Computed values

1. low-density a-InGaZnO4 (ρ = 5.24 g/cm³), In atom (bonded to 4 O; to 5 O without the defect; 2.39 Å from the defect) at an O vacancy (charge +2; the missing O was bonded to 2 In and 2 Zn; nearest metals In at 2.4 Å, Zn at 2.4 Å, Zn at 2.5 Å, In at 2.7 Å and Ga at 3.4 Å): HSE06 on r²SCAN geometries (remark: such values missed their lab check, which had only other elements; a learned potential made the glass) quadrupole coupling C_Q of ¹¹⁵In -269 MHz
2. amorphous multicomponent oxide with In, Ga and Zn cations in a mole ratio of 2:1:1, In atom (with a share of the trapped electrons; neighbours O at 2.13, 2.24, 2.27 and 2.35 Å; nearest metal Zn at 2.73 Å; 3.96 Å from the defect) at interstitial H (charge -1; as a hydroxyl; nearest metals Ga at 2.4 Å, In at 2.7 Å, In at 2.9 Å, Zn at 2.9 Å and In at 3.1 Å): LAK on r²SCAN geometries (remark: such values missed their lab check, which had only other elements; a learned potential made the glass; the structure isn't a minimum in HSE06; it may ionize in a larger cell; metals trap two of the electrons, and in HSE06 such forms are almost never as stable as charge +1; includes a lasting rearrangement of the glass) quadrupole coupling C_Q of ¹¹⁵In -280 MHz, field-gradient asymmetry η 0.33